DFT results

Calculations on Bi substituting for Sb (4-fold site) in LaCu2Sb2 (space group Cmme) (1 in 12) with LDA yield an average DOS within approximately ±0.4 eV of the Fermi level of 0.298 states/eV per atom.
Calculations on intermetallic TaAg5Pt3 (space group Imm2, orthorhombic) with TM yield a volume per atom of 16.2 Å3/atom.
Calculations on GeSb2Te4 (GST124) (space group R3m, rhombohedral) with rSCAN yield a calculated largest Eg near the Fermi energy of 0.281 eV and a calculated energy gap between occupied and unoccupied states of 0.281 eV.
Calculations on a neutral La-site vacancy (8-fold site) in lanthanum cobalt germanide La2CoGe2 (space group C2/m, monoclinic) (30-atom supercell, referenced to the pure elements) with r2SCAN+rVV10 (remark: doubtful: it includes the strain energy of another functional's geometry) yield a formation energy E_f of 3.39 eV.
With HISS+SOC, we obtain for the (001) surface of WCr (space group Imma) (17.0 Å film) (remark: doubtful: it includes the strain energy of another functional's geometry) a surface energy of 3.87 J/m^2.
With N12, we obtain for intermetallic Sc3ZnAl2 (space group P4/mmm, tetragonal) an average DOS within approximately ±0.2 eV of the Fermi level of 0.579 states/eV per atom.
Calculations on HfZrSe3Te (space group C2/m) with PET-OMat-S+D3(BJ) (machine-learned potential) yield an enthalpy of formation of -1.21 eV/atom.
With PBEsol, we obtain for the (010) face of HgPb2S2I2 (space group C2/m, monoclinic) (4.4 Å thick film) a surface energy of 0.18 J/m^2.